At the r²SCAN level, the (100) surface of InNiO3 [Pnma] (10.6 Å film) (remark: doubtful: two programs disagree under PBEsol) shows a magnetization M of 0.2 μ_B/atom.
At the PBEsol level, the (10-11) Ir<sub>3</sub>Co<sub>2</sub> surface [R-3m, #166] (9.2 Å slab) shows a magnetization M of 0.7 μ_B/atom.
At the PBEsol level, the (001) MnAlSi surface [P4/nmm, #129] (17.1 Å slab) shows a magnetization M of 0.6 μ_B/atom.
At the r²SCAN level, the (010) FeCo<sub>6</sub>Ga<sub>3</sub> surface [P2<sub>1</sub>/m, #11] (6.0 Å slab) shows a magnetization M of 1.2 μ_B/atom.
At the PBEsol+SOC level, UCoP<sub>2</sub> [P4/nmm, #129] (remark: doubtful) shows a magnetization M of 0.2 μ_B/atom.
At the HSE12s level, the (11-20) KRhF<sub>6</sub> surface [R-3, #148] (11.2 Å slab) shows a magnetization M of 0.2 μ_B/atom.
According to r²SCAN, Sr<sub>2</sub>CrO<sub>3</sub> [Immm, #71] has a magnetization M of 0.7 μ_B/atom.
According to PBEsol, the (100) Co<sub>3</sub>PtNi<sub>2</sub> surface [C2/m, #12] (11.4 Å slab) has a magnetization M of 1.2 μ_B/atom.
According to HSE12s, Ta4NbFe [C2/m] has a magnetization M of 0.3 μ_B/atom.
At the r2SCAN+D3(BJ) level, the (100) surface of HfNb2TiO8 [Cmm2] (10.1 Å film) (remark: doubtful: the cells may differ in a second way, such as a distortion that only some of them made, so their differences needn't come from the stated change) shows a magnetization M of 0.1 μ_B/atom.
At the BLYP+U+SOC level, EuZn<sub>2</sub>SiGe [Cmcm, #63] shows a magnetization M of 1.4 μ_B/atom.
At the r²SCAN level, UPdIn [P-62m] shows a magnetization M of 0.9 μ_B/atom. Experiment gives it a saturation moment per atom of 0.1 μB (ZrNiAl type, single crystal, square-up +-++- structure below 8.5 K, neutron diffraction).
According to PBEsol, the (100) surface of ThCr2Si2-type TbFe2Ge2 [I4/mmm] (4.0 Å film) has a magnetization M of 1.7 μ_B/atom.
According to HSE06, CaMn<sub>2</sub>Bi<sub>2</sub> [P2<sub>1</sub>/m, #11] (remark: not the ground state) has a magnetization M of 2.0 μ_B/atom.
According to PBEsol, the (100) surface of ErFe2Si2 [I4/mmm] (3.9 Å film) (remark: doubtful) has a magnetization M of 1.2 μ_B/atom.
At the HSE06 level, the (110) MnPdGa<sub>2</sub> surface [P4/mmm, #123] (7.9 Å slab) shows a magnetization M of 0.9 μ_B/atom.
At the r2SCAN+rVV10 level, the (10-10) IrRh<sub>2</sub>CoAl<sub>4</sub> surface [R-3m, #166] (6.0 Å slab) shows a magnetization M of 0.1 μ_B/atom.
At the BEEF-vdW level, the (010) TiCo<sub>3</sub>Al<sub>2</sub> surface [Cmmm, #65] (18.3 Å slab) shows a magnetization M of 0.1 μ_B/atom.
At the SCAN+rVV10 level, Cr<sub>2</sub>Fe [Fmmm, #69] shows a magnetization M of 0.7 μ_B/atom.
At the PBEsol level, YHf<sub>4</sub>Co<sub>5</sub> [P4/mmm, #123] shows a magnetization M of 0.0 μ_B/atom.
According to LDA, a 2D slab of Mn<sub>2</sub>NiO<sub>8</sub> [P-3, #147] (2 ML) has a magnetization M of 0.2 μ_B/atom.
According to PBEsol+SOC, the (010) TiVO<sub>4</sub> surface [Imm2, #44] (5.6 Å slab) has a magnetization M of 0.1 μ_B/atom.
According to r²SCAN, the (110) surface of TiCoNiCu [P4mm] (6.3 Å film) has a magnetization M of 0.2 μ_B/atom.
At the LDA level, NiAgCu<sub>3</sub> [Cm, #8] shows a magnetization M of 0.0 μ_B/atom.